DFT results

- β-gallium oxide (space group C2/m), vanadium on the Ga site, Ga site surrounded by 6 O atoms averaging 2.00 Å away, m_tot(q = +1) = 1 μB, m_tot(q = 0) = 2 μB: DD-r2SCAN (remark: the host also self-traps holes; such barriers missed their lab check, and real ones can be far lower) classical capture barrier from the configuration-coordinate curves (hole capture at charge 0) 0.69 eV, Marcus capture barrier (hole capture at charge 0) 0.61 eV
- GaAs (gallium arsenide), S-vacancy pair (S_{As}–Va_{Ga}), spin-polarized, total moment 1 μB at charge state -1 and 0 μB at charge state -2: DD-r2SCAN (remark: from an extrapolated curve; such barriers missed their lab check, and real ones can be far lower) classical capture barrier from the configuration-coordinate curves (hole capture at charge -2) 0.42 eV
- m-hafnium oxide, Ti-H pair (Ti_{Hf}–Hᵢ), total magnetic moment 0 μB for q = +1 and 1 μB for q = 0, metastable configuration at q = +1: HISS (remark: the host also self-traps holes; such barriers missed their lab check, and real ones can be far lower) classical capture barrier from the configuration-coordinate curves (hole capture at charge 0) 1.42 eV, Marcus capture barrier (hole capture at charge 0) 1.17 eV
- beta-Si3N4 (space group P63/m), Al on Si's site next to interstitial H, net spin 0 μB at charge 0 and 1 μB at charge -1, in a metastable form at charge -1: r²SCAN (remark: one charge is never the lowest (negative U); one charge would lose its carrier to a band; from an extrapolated curve; such barriers missed their lab check, and real ones can be far lower) classical capture barrier from the configuration-coordinate curves (electron capture at charge 0) 0.36 eV, Marcus capture barrier (electron capture at charge 0) 0.39 eV, Marcus capture barrier (hole capture at charge -1) 2.03 eV
- ordered Hf₀.₅Zr₀.₅O₂ (space group Pc), Ag on the Hf site (Ag_{Hf}), total magnetic moment 2 μB for q = +1 and 1 μB for q = 0, metastable configuration at q = 0: HSE (remark: the same atoms are lower as another defect; the host also self-traps holes; from an extrapolated curve; such barriers missed their lab check, and real ones can be far lower) classical capture barrier from the configuration-coordinate curves (hole capture at charge 0) 0.05 eV, Marcus capture barrier (hole capture at charge 0) 0.06 eV
- sapphire (alumina), W on the Al site (W_{Al}), spin-polarized, total moment 0 μB at charge state +3 and 1 μB at charge state +2: r²SCAN (remark: a lower state was found; such barriers missed their lab check, and real ones can be far lower) classical capture barrier from the configuration-coordinate curves (hole capture at charge +2) 0.07 eV, Marcus capture barrier (hole capture at charge +2) 0.06 eV
- anatase (titanium dioxide), vacant Ti site (Va_{Ti}), total magnetic moment 2 μB for q = 0 and 1 μB for q = -1, metastable configuration at q = 0: r²SCAN (remark: one charge is never the lowest (negative U); one vibration describes it poorly; the host also self-traps holes; from an extrapolated curve; such barriers missed their lab check, and real ones can be far lower) classical capture barrier from the configuration-coordinate curves (hole capture at charge -1) 0.12 eV, Marcus capture barrier (hole capture at charge -1) 0.14 eV
- A-lanthanum oxide, Co on the La site (Co_{La}), total magnetic moment 3 μB for q = -1 and 2 μB for q = -2, metastable configuration at q = -1: HSE (remark: it has rearranged away from the named sites; a real capture probably passes through an excited state; the host also self-traps holes; such barriers missed their lab check, and real ones can be far lower) classical capture barrier from the configuration-coordinate curves (hole capture at charge -2) 1.55 eV, Marcus capture barrier (hole capture at charge -2) 1.34 eV
- GaN (gallium nitride), P-F pair (P_{N}–Fᵢ), total magnetic moment 0 μB for q = +3 and 1 μB for q = +2, metastable configuration at q = +2: r²SCAN (remark: it has rearranged away from the named sites; one charge is never the lowest (negative U); such barriers missed their lab check, and real ones can be far lower) classical capture barrier from the configuration-coordinate curves (hole capture at charge +2) 0.14 eV
- 4H-silicon carbide, C-O pair (Cᵢ–Oᵢ), spin-polarized, total moment 0 μB at charge state +2 and 1 μB at charge state +1: HISS (remark: from an extrapolated curve; such barriers missed their lab check, and real ones can be far lower) classical capture barrier from the configuration-coordinate curves (electron capture at charge +2) 2.33 eV
- AlN (aluminum nitride), Ti-H pair (Ti_{Al}–Hᵢ), spin-polarized, total moment 0 μB at charge state 0 and 1 μB at charge state -1: DD-r2SCAN (remark: such barriers missed their lab check, and real ones can be far lower) classical capture barrier from the configuration-coordinate curves (electron capture at charge 0) 0.56 eV, Marcus capture barrier (electron capture at charge 0) 0.53 eV
- Si (silicon), Si self-interstitial (Siᵢ), spin-polarized, total moment 0 μB at charge state +2 and 1 μB at charge state +1: HSE (remark: one charge is never the lowest (negative U); from an extrapolated curve; such barriers missed their lab check, and real ones can be far lower) classical capture barrier from the configuration-coordinate curves (electron capture at charge +2) 0.11 eV, Marcus capture barrier (electron capture at charge +2) 0.02 eV, Marcus capture barrier (hole capture at charge +1) 0.14 eV
- monoclinic zirconia, Cu on the Zr site (Cu_{Zr}), spin-polarized, total moment 1 μB at charge state 0 and 0 μB at charge state -1: r²SCAN (remark: the spin is unsure; the host also self-traps holes; from an extrapolated curve; such barriers missed their lab check, and real ones can be far lower) classical capture barrier from the configuration-coordinate curves (hole capture at charge -1) 0.08 eV, Marcus capture barrier (hole capture at charge -1) 0.11 eV